Simulation summary

BN in Fmm2, two-dimensional crystal, 1 monolayer
functional: LAK
CBM depth below vacuum: 0.99 eV
observed: BN (cubic, F-43m): electron affinity = -0.3 eV

Al₂O₃(112̄0) surface in R3m, slab thickness = 9.1 Å
functional: DFT-PBEsol
CBM depth below vacuum: 3.39 eV
observed: Al2O3 (phase not stated): electron affinity = 1.92 eV

Se₂Sn(110) surface in I4̄2d, slab thickness = 10.2 Å
functional: DFT-PBEsol
CBM depth below vacuum: 4.82 eV
observed: Se2Sn (P-3m1): electron affinity = 5.18 eV (n-type)

wurtzite MgTe(101̄0) surface in P6₃mc, slab thickness = 4.0 Å
functional: HSE06@PBE
CBM depth below vacuum: 2.72 eV